r2SCAN+rVV10 predicts that Cl4 Cs2 F2 Pt1 (I4/mmm, #139) has a Pt–F nearest-neighbor distance of 1.97 Å, a Pt–Cl nearest-neighbor distance of 2.32 Å and a Cs–F nearest-neighbor distance of 3.45 Å.
r²SCAN gives HfZrTiNi3PdAs4 (Pm) a Ni–As nearest-neighbor distance of 2.34 Å, a Pd–As nearest-neighbor distance of 2.51 Å, a Ti–As nearest-neighbor distance of 2.51 Å, a Hf–As nearest-neighbor distance of 2.72 Å and a Zr–As nearest-neighbor distance of 2.76 Å.
r2SCAN+rVV10 gives CsSnAs (C2/m) a Sn–As nearest-neighbor distance of 2.68 Å and a Cs–As nearest-neighbor distance of 3.70 Å.
r²SCAN predicts that Ge4 Ir3 Pt1 Sr2 (P-4m2, #115) has an Ir–Ge nearest-neighbor distance of 2.50 Å, a Pt–Ge nearest-neighbor distance of 2.54 Å and a Sr–Ir nearest-neighbor distance of 3.27 Å.
r²SCAN gives Sc4Co2In5 (P2/m) a shortest Co–Co bond length of 2.43 Å, a Sc–Co nearest-neighbor distance of 2.63 Å, a Co–In nearest-neighbor distance of 2.82 Å and a shortest In–In bond length of 2.99 Å.
r2SCAN+rVV10 predicts that Np1 Pd2 Rb2 Se4 (C2/m, #12) has a Pd–Se nearest-neighbor distance of 2.48 Å, a Np–Se nearest-neighbor distance of 2.84 Å and a Rb–Se nearest-neighbor distance of 3.45 Å.
r²SCAN gives Mg3ZnIn2 (P4/mmm) a Mg–Zn nearest-neighbor distance of 2.85 Å, a shortest In–In bond length of 3.16 Å and a shortest Mg–Mg bond length of 3.16 Å.
r²SCAN gives Ca1 Nb1 O6 Sb1 (P-31c, #163) a Sb–O nearest-neighbor distance of 1.99 Å, a Nb–O nearest-neighbor distance of 2.00 Å and a Ca–O nearest-neighbor distance of 2.41 Å.